Computed values

At the r2SCAN + spin-orbit coupling level, LaAg3Se3 in No. 148 shows an intrinsic Seebeck coefficient at 900 K of -537 μV/K.